Computed values

Within TASK on r²SCAN geometries, F-43m BAs containing 5.7×10²⁰ cm⁻³ of Si_As defects (1.56% of As sites) (without spin-orbit coupling, periodic arrangement of neutral dopant atoms, undoped bulk r2SCAN cell dimensions) (remark: not checked against measurements) is found to have an E<sub>VBM</sub> − E<sub>F</sub> (pristine host, rigid bands, equal hole concentration) of 0.285 eV and a D(E<sub>F</sub>) for rigid bands of the pure host at matched hole density of 3.1e+21 per eV per cm³.